At the r²SCAN shifted to the HSE06 gap level, K₃Yb(SO₄)₃ (space group No. 9) shows a direct absorption edge (α = 1 μm⁻¹) of 4.38 eV, a calculated onset energy in excess of the band gap Eg of 0.01 eV, a direct absorption edge (α = 10 μm⁻¹) of 10.66 eV, a direct absorption coefficient at 589 nm of 0.00 per μm and an ideal solar cell efficiency η (thickness L = 0.5 μm, direct absorption) of 0.0 %.
According to r²SCAN shifted to the HSE06 gap, LiBaClF₂ (space group No. 63) has a direct absorption edge (α = 1 μm⁻¹) of 7.80 eV, a calculated onset energy in excess of the band gap Eg of 0.07 eV, a direct absorption edge (α = 10 μm⁻¹) of 8.24 eV, a direct absorption coefficient at 589 nm of 0.00 per μm and an ideal solar cell efficiency η (thickness L = 0.5 μm, direct absorption) of 0.0 %.
At the r²SCAN shifted to the HSE06 gap level, Am₄Zr₃TiO₁₄ (space group No. 166) shows a direct absorption edge (α = 1 μm⁻¹) of 3.10 eV, a calculated onset energy in excess of the band gap Eg of 0.15 eV, a direct absorption edge (α = 10 μm⁻¹) of 3.24 eV, a direct absorption coefficient at 589 nm of 0.00 per μm and an ideal solar cell efficiency η (thickness L = 0.5 μm, direct absorption) of 3.6 %.
At the r²SCAN+rVV10 shifted to the HSE06 gap level, C₄H₉FNO₃P (space group No. 19) shows a direct absorption edge (α = 1 μm⁻¹) of 7.68 eV, a calculated onset energy in excess of the band gap Eg of 0.25 eV, a direct absorption edge (α = 10 μm⁻¹) of 8.26 eV, a direct absorption coefficient at 589 nm of 0.00 per μm and an ideal solar cell efficiency η (thickness L = 0.5 μm, direct absorption) of 0.0 %.
According to r²SCAN shifted to the HSE06 gap, ZnGa₂Se₂S₂ (space group No. 1) has a direct absorption edge (α = 1 μm⁻¹) of 2.98 eV, a calculated onset energy in excess of the band gap Eg of 0.09 eV, a direct absorption edge (α = 10 μm⁻¹) of 3.78 eV, a direct absorption coefficient at 589 nm of 0.00 per μm and an ideal solar cell efficiency η (thickness L = 0.5 μm, direct absorption) of 4.9 %.
At the r²SCAN shifted to the HSE06 gap + SOC level, Bi(SeO₃)Cl (space group No. 62) shows a direct absorption edge (α = 1 μm⁻¹) of 4.21 eV, a calculated onset energy in excess of the band gap Eg of 0.14 eV, a direct absorption edge (α = 10 μm⁻¹) of 4.35 eV, a direct absorption coefficient at 589 nm of 0.00 per μm and an ideal solar cell efficiency η (thickness L = 0.5 μm, direct absorption) of 0.0 %.
According to r²SCAN+rVV10 shifted to the HSE06 gap, AgHBr (space group No. 69) has a direct absorption edge (α = 1 μm⁻¹) of 3.33 eV, a calculated onset energy in excess of the band gap Eg of 0.14 eV, a direct absorption edge (α = 10 μm⁻¹) of 3.65 eV, a direct absorption coefficient at 589 nm of 0.00 per μm and an ideal solar cell efficiency η (thickness L = 0.5 μm, direct absorption) of 2.0 %.
According to r²SCAN+rVV10 shifted to the HSE06 gap, RbPaBr₅ (space group No. 15) has a direct absorption edge (α = 1 μm⁻¹) of 4.44 eV, a calculated onset energy in excess of the band gap Eg of 1.22 eV, a direct absorption edge (α = 10 μm⁻¹) of 5.82 eV, a direct absorption coefficient at 589 nm of 0.00 per μm and an ideal solar cell efficiency η (thickness L = 0.5 μm, direct absorption) of 0.2 %.
At the r²SCAN shifted to the HSE06 gap level, Mg₂InVN₄ (space group No. 31) shows a direct absorption edge (α = 1 μm⁻¹) of 3.74 eV, a calculated onset energy in excess of the band gap Eg of 0.22 eV, a direct absorption edge (α = 10 μm⁻¹) of 3.90 eV, a direct absorption coefficient at 589 nm of 0.00 per μm and an ideal solar cell efficiency η (thickness L = 0.5 μm, direct absorption) of 0.5 %.
At the r²SCAN+rVV10 shifted to the HSE06 gap level, C₁₀H₁₆N₂O₄ (space group No. 14) shows a direct absorption edge (α = 1 μm⁻¹) of 4.75 eV, a calculated onset energy in excess of the band gap Eg of 0.37 eV, a direct absorption edge (α = 10 μm⁻¹) of 5.10 eV, a direct absorption coefficient at 589 nm of 0.00 per μm and an ideal solar cell efficiency η (thickness L = 0.5 μm, direct absorption) of 0.0 %.
At the r²SCAN shifted to the HSE06 gap level, La₄B₆O₁₅ (space group No. 15) shows a direct absorption edge (α = 1 μm⁻¹) of 6.75 eV, a calculated onset energy in excess of the band gap Eg of 0.23 eV, a direct absorption edge (α = 10 μm⁻¹) of 7.01 eV, a direct absorption coefficient at 589 nm of 0.00 per μm and an ideal solar cell efficiency η (thickness L = 0.5 μm, direct absorption) of 0.0 %.
According to r²SCAN shifted to the HSE06 gap, BaSrO2 (space group R-3m) has a direct absorption edge (α = 1 μm⁻¹) of 4.01 eV, a calculated onset energy in excess of the band gap Eg of 0.02 eV, a direct absorption edge (α = 10 μm⁻¹) of 4.76 eV, a direct absorption coefficient at 589 nm of 0.00 per μm and an ideal solar cell efficiency η (thickness L = 0.5 μm, direct absorption) of 0.0 %.
At the r²SCAN+rVV10 shifted to the HSE06 gap level, C5H9N2O8Sm (space group C2221) (remark: 4f levels left out) shows a direct absorption edge (α = 1 μm⁻¹) of 6.47 eV, a calculated onset energy in excess of the band gap Eg of 0.08 eV, a direct absorption edge (α = 10 μm⁻¹) of 6.78 eV, a direct absorption coefficient at 589 nm of 0.00 per μm and an ideal solar cell efficiency η (thickness L = 0.5 μm, direct absorption) of 0.0 %.
At the r²SCAN+U+rVV10 shifted to the HSE06 gap level, Cs₃HgMn₂Cl₉ (space group No. 166) shows a direct absorption edge (α = 1 μm⁻¹) of 4.33 eV, a calculated onset energy in excess of the band gap Eg of 0.53 eV, a direct absorption edge (α = 10 μm⁻¹) of 5.25 eV, a direct absorption coefficient at 589 nm of 0.00 per μm and an ideal solar cell efficiency η (thickness L = 0.5 μm, direct absorption) of 0.0 %.
According to r²SCAN+U shifted to the HSE06 gap, Mg₃₀ZnVO₃₂ (space group No. 123) has a direct absorption edge (α = 1 μm⁻¹) of 6.21 eV, a calculated onset energy in excess of the band gap Eg of 3.07 eV, a direct absorption edge (α = 10 μm⁻¹) of 6.69 eV, a direct absorption coefficient at 589 nm of 0.00 per μm and an ideal solar cell efficiency η (thickness L = 0.5 μm, direct absorption) of 0.0 %.
At the r²SCAN shifted to the HSE06 gap level, NaAcF₄ (space group No. 123) shows a direct absorption edge (α = 1 μm⁻¹) of 8.76 eV, a calculated onset energy in excess of the band gap Eg of 0.34 eV, a direct absorption edge (α = 10 μm⁻¹) of 9.41 eV, a direct absorption coefficient at 589 nm of 0.00 per μm and an ideal solar cell efficiency η (thickness L = 0.5 μm, direct absorption) of 0.0 %.
At the r²SCAN+rVV10 shifted to the HSE06 gap level, CaHfBr₆ (space group No. 162) shows a direct absorption edge (α = 1 μm⁻¹) of 3.97 eV, a calculated onset energy in excess of the band gap Eg of 0.23 eV, a direct absorption edge (α = 10 μm⁻¹) of 4.49 eV, a direct absorption coefficient at 589 nm of 0.00 per μm and an ideal solar cell efficiency η (thickness L = 0.5 μm, direct absorption) of 0.0 %.
According to r²SCAN shifted to the HSE06 gap, Rb3GeF7 (space group P4/mbm) has a direct absorption edge (α = 1 μm⁻¹) of 7.29 eV, a calculated onset energy in excess of the band gap Eg of 0.29 eV, a direct absorption edge (α = 10 μm⁻¹) of 9.57 eV, a direct absorption coefficient at 589 nm of 0.00 per μm and an ideal solar cell efficiency η (thickness L = 0.5 μm, direct absorption) of 0.0 %.
At the r²SCAN shifted to the HSE06 gap level, Li2LaNpO6 (space group R-3) shows a direct absorption edge (α = 1 μm⁻¹) of 3.21 eV, a calculated onset energy in excess of the band gap Eg of 0.02 eV, a direct absorption edge (α = 10 μm⁻¹) of 4.20 eV, a direct absorption coefficient at 589 nm of 0.00 per μm and an ideal solar cell efficiency η (thickness L = 0.5 μm, direct absorption) of 2.3 %.
At the r²SCAN shifted to the HSE06 gap level, Rb₂KTlF₆ (space group No. 12) shows a direct absorption edge (α = 1 μm⁻¹) of 6.39 eV, a calculated onset energy in excess of the band gap Eg of 0.61 eV, a direct absorption edge (α = 10 μm⁻¹) of 6.73 eV, a direct absorption coefficient at 589 nm of 0.00 per μm and an ideal solar cell efficiency η (thickness L = 0.5 μm, direct absorption) of 0.0 %.
According to r²SCAN shifted to the HSE06 gap, Ba₃Pb₂(BO₃)₃Cl (space group No. 20) has a direct absorption edge (α = 1 μm⁻¹) of 4.72 eV, a calculated onset energy in excess of the band gap Eg of 0.27 eV, a direct absorption edge (α = 10 μm⁻¹) of 5.01 eV, a direct absorption coefficient at 589 nm of 0.00 per μm and an ideal solar cell efficiency η (thickness L = 0.5 μm, direct absorption) of 0.0 %.
At the r²SCAN shifted to the HSE06 gap level, NaZnVO4 (space group I-4) shows a direct absorption edge (α = 1 μm⁻¹) of 5.10 eV, a calculated onset energy in excess of the band gap Eg of 0.22 eV, a direct absorption edge (α = 10 μm⁻¹) of 5.29 eV, a direct absorption coefficient at 589 nm of 0.00 per μm and an ideal solar cell efficiency η (thickness L = 0.5 μm, direct absorption) of 0.0 %.
According to r²SCAN+U shifted to the HSE06 gap, SrMn2(PO4)2 (space group R-3) has a direct absorption edge (α = 1 μm⁻¹) of 6.03 eV, a calculated onset energy in excess of the band gap Eg of 0.33 eV, a direct absorption edge (α = 10 μm⁻¹) of 6.31 eV, a direct absorption coefficient at 589 nm of 0.00 per μm and an ideal solar cell efficiency η (thickness L = 0.5 μm, direct absorption) of 0.0 %.
According to r²SCAN+rVV10 shifted to the HSE06 gap, RbNa2TaSe4 (space group I-42m) has a direct absorption edge (α = 1 μm⁻¹) of 2.90 eV, a calculated onset energy in excess of the band gap Eg of 0.02 eV, a direct absorption edge (α = 10 μm⁻¹) of 3.19 eV, a direct absorption coefficient at 589 nm of 0.00 per μm and an ideal solar cell efficiency η (thickness L = 0.5 μm, direct absorption) of 5.8 %.
According to r²SCAN shifted to the HSE06 gap, SrPuNbO6 (space group P-31c) has a direct absorption edge (α = 1 μm⁻¹) of 3.36 eV, a calculated onset energy in excess of the band gap Eg of 0.15 eV, a direct absorption edge (α = 10 μm⁻¹) of 4.67 eV, a direct absorption coefficient at 589 nm of 0.00 per μm and an ideal solar cell efficiency η (thickness L = 0.5 μm, direct absorption) of 1.2 %.
According to r²SCAN+rVV10 shifted to the HSE06 gap, C₉H₁₈AgClN₆S₃ (space group No. 161) has a direct absorption edge (α = 1 μm⁻¹) of 4.60 eV, a calculated onset energy in excess of the band gap Eg of 0.10 eV, a direct absorption edge (α = 10 μm⁻¹) of 4.84 eV, a direct absorption coefficient at 589 nm of 0.00 per μm and an ideal solar cell efficiency η (thickness L = 0.5 μm, direct absorption) of 0.0 %.
At the r²SCAN shifted to the HSE06 gap level, SrCaTi₂O₆ (space group No. 26) shows a direct absorption edge (α = 1 μm⁻¹) of 4.13 eV, a calculated onset energy in excess of the band gap Eg of 0.26 eV, a direct absorption edge (α = 10 μm⁻¹) of 4.38 eV, a direct absorption coefficient at 589 nm of 0.00 per μm and an ideal solar cell efficiency η (thickness L = 0.5 μm, direct absorption) of 0.0 %.
At the r²SCAN+rVV10 shifted to the HSE06 gap level, C₂₂H₂₇Cl₂NPb (space group No. 5) shows a direct absorption edge (α = 1 μm⁻¹) of 5.22 eV, a calculated onset energy in excess of the band gap Eg of 0.05 eV, a direct absorption edge (α = 10 μm⁻¹) of 5.26 eV, a direct absorption coefficient at 589 nm of 0.00 per μm and an ideal solar cell efficiency η (thickness L = 0.5 μm, direct absorption) of 0.0 %.
At the r²SCAN+U shifted to the HSE06 gap level, K₃ZnNi₂F₉ (space group No. 164) shows a direct absorption edge (α = 1 μm⁻¹) of 6.42 eV, a calculated onset energy in excess of the band gap Eg of 0.08 eV, a direct absorption edge (α = 10 μm⁻¹) of 6.65 eV, a direct absorption coefficient at 589 nm of 0.00 per μm and an ideal solar cell efficiency η (thickness L = 0.5 μm, direct absorption) of 0.0 %.
According to r²SCAN+rVV10 shifted to the HSE06 gap, N2S4O2 (space group P-1) has a direct absorption edge (α = 1 μm⁻¹) of 3.29 eV, a calculated onset energy in excess of the band gap Eg of 0.42 eV, a direct absorption edge (α = 10 μm⁻¹) of 3.40 eV, a direct absorption coefficient at 589 nm of 0.00 per μm and an ideal solar cell efficiency η (thickness L = 0.5 μm, direct absorption) of 2.0 %.
At the r²SCAN+rVV10 shifted to the HSE06 gap level, C₄H₁₆N₁₀O₆S (space group No. 2) shows a direct absorption edge (α = 1 μm⁻¹) of 5.60 eV, a calculated onset energy in excess of the band gap Eg of 0.41 eV, a direct absorption edge (α = 10 μm⁻¹) of 5.73 eV, a direct absorption coefficient at 589 nm of 0.00 per μm and an ideal solar cell efficiency η (thickness L = 0.5 μm, direct absorption) of 0.0 %.
At the r²SCAN shifted to the HSE06 gap level, YZrSbO6 (space group P-31c) shows a direct absorption edge (α = 1 μm⁻¹) of 5.58 eV, a calculated onset energy in excess of the band gap Eg of 0.13 eV, a direct absorption edge (α = 10 μm⁻¹) of 5.97 eV, a direct absorption coefficient at 589 nm of 0.00 per μm and an ideal solar cell efficiency η (thickness L = 0.5 μm, direct absorption) of 0.0 %.